DFT results

Compound & System & Functional & Remark & Result \\
\hline
α-cristobalite SiO$_{2}$ cut along the (101) plane and hydroxylated to 4.9 Q³ Si–OH groups per nm² & etch step (*O)3Si(OCH3) + HF(g) + H2O(g) → (*O)2SiF(OCH3) + *OH + H2O(g) (HF breaking the Si-O back bond, with H2O as the proton's relay), 1.63 nm² supercell & HSE06-D3(BJ)//r2SCAN+rVV10 & not checked against measurements; a better way to the gas may need less; the product is barely a minimum & desorption energy E$_{des}$ of the volatile product 0.52 eV \\
Si(100)-(2×1) surface with every surface dimer terminated by one H per atom & etch step (*Si)2(*SiH)SiF + HF(g) + HF(g) → (*Si)2SiF2 + *SiH2 + HF(g) (HF breaking the Si-Si dimer bond, with a second HF as the proton's relay), surface unit cell of 1.18 nm² & ωB97M-V//r2SCAN+rVV10 with a CCSD(T) cluster correction & not checked against measurements; a better way to the gas may need less; other bonds change too; the product probably lies well above its usual form & desorption energy of the volatile product 0.24 eV \\